DFT results

[GGA-PBEsol] beryllium- and silicon-codoped wurtzite GaN, with 4.17% and 4.17% of cation sites occupied, respectively, cell and ions relaxed to zero stress, single Ga44Be2Si2N48 SQS cell (remark: not checked against measurements): open-circuit longitudinal sound velocity along the c axis = 8.12 km s⁻¹
[r²SCAN] Si-substituted wurtzite Zn0.67Mg0.33O (cation-site fraction 2.08%) with compensating cation vacancies (cation-site fraction 2.08%), cell and ions relaxed to zero stress, single Zn30Mg16SiO48 SQS cell (remark: not checked against measurements): open-circuit longitudinal sound velocity along the c axis = 6.70 km s⁻¹
[GGA-PBEsol] calcium- and niobium-codoped wurtzite GaN, with 25% and 12.5% of cation sites occupied, respectively, cell and ions relaxed to zero stress, single Ga30Ca12Nb6N48 SQS cell (remark: not checked against measurements): open-circuit longitudinal sound velocity along the c axis = 5.64 km s⁻¹
[r2SCAN+rVV10] lithium- and titanium-codoped wurtzite GaN, with 8.33% and 16.7% of cation sites occupied, respectively, cell and ions relaxed to zero stress, single Ga36Ti8Li4N48 SQS cell (remark: not checked against measurements): open-circuit longitudinal sound velocity along the c axis = 7.57 km s⁻¹
[GGA-PBEsol] wurtzite GaN with Mg on 8.33% of the cation sites and Si on 8.33% of the cation sites, (0001) film at +2% biaxial strain, one quasi-random Ga40Mg4Si4N48 cell (remark: not checked against measurements): open-circuit longitudinal sound velocity along the c axis = 7.78 km s⁻¹
[HSE] wurtzite GaN doped with Ca on 18.8% of cation sites and charge-compensated by vacancies on 6.25% of the N sites, cell and ions relaxed to zero stress, single Ga39Ca9N45 SQS cell (remark: not checked against measurements): open-circuit longitudinal sound velocity along the c axis = 6.96 km s⁻¹